With r²SCAN, we obtain for β-lithium gallium oxide a low-frequency dielectric constant of 6.6. Experimentally, LiGaO2 (Pna21) has a static permittivity of 8.5 (for longitudinal-wave transducer element).

Calculations on Ti<sub>2</sub>GaC MAX phase with r²SCAN, intrinsic part, bands filled at 300 K yield a σ<sub>SH</sub> (r2SCAN, spin ∥ spin current) of 103 ħ/e S/cm and a r2SCAN SHC of -154 ħ/e S/cm.